Formula, Space group, Theory, Unsigned quadrupole coupling constant (QCC) of Co [MHz], Highest zero-field quadrupole resonance frequency of the Co nuclei [MHz], Electric field gradient V_zz at Rh [×10²¹ V/m²], η_Q(Rh)
HfCoRh₄Zn₂, P4/mmm, r²SCAN, 40.2, 8.61, 1.04, 0.87